First-principles data

PtSi3P2 [P1]; r2SCAN; atomic volume 17.2 Å3/atom
GaCu2Ca2 [Immm, orthorhombic]; r2SCAN; atomic volume 20.5 Å3/atom
Ga2Ca2O2Se3 [P-3m1, trigonal]; HSE06; atomic volume 22.1 Å3/atom
Sc3As2S [P-3m1]; r2SCAN; atomic volume 19.6 Å3/atom